Computed values

Q: What does r2SCAN give for BLaPd₃ (No. 99)?
A: The g(EF) is 0.19 per eV per atom.

Task: estimate the r2SCAN+rVV10 result for Ca2IrGa (R3m).
Answer: g(EF) 0.65 per eV per atom